crystal & space group & method & gap slope with pressure [meV/GPa] & calculated gap slope with log volume [eV] & calculated least direct gap slope with log volume [eV] & hydrostatic bulk modulus [GPa] \\
\hline
rhombohedral Ti$_3$Y$_4$GeO$_{14}$ & R-3m & r2SCAN meta-GGA & 9.6 & -1.99 & -1.68 & 207 \\
orthorhombic AgAsS & Pnma & r2SCAN meta-GGA & 9.2 & -0.48 & -1.84 & 51.9 \\